We ran r²SCAN on In$_3$Al$_2$N$_2$As$_3$ (Imm2) and found that its energy of formation is -0.3 eV per atom.
We ran HSEsol on Gd3S2F4 (I4/mmm) (+3% uniaxial strain along [001]) and found that its calculated band gap is 0.0 eV.
We ran GFN1-xTB (tight binding) on W$_4$S$_3$Se$_5$ (Pm) (+0.8% biaxial strain in the (001) plane) (remark: doubtful: it relaxed to a cell whose proportions differ from the given one's by over 8%) and found that its hole mass (harmonic mean over directions) is 0.683 m_e, its energy relative to the unstrained cell is 1.524 meV/atom and its mean in-plane stress, positive in tension is 1.660 GPa.
When C5H8F4N2O (C2/c) is calculated with DD-r2SCANH, the calculated band gap is 9.4 eV.